Computed values

a-InGaZnO₄ obtained at a quenching rate of 3 K ps⁻¹, Zn atom (bonded to 4 O at 1.92 to 2.05 Å), quenched sample no. 6, free of defects by LAK on r2SCAN geometries (remark: such values missed their lab check; a learned potential made the glass) → C_Q(⁶⁷Zn) 36.7 MHz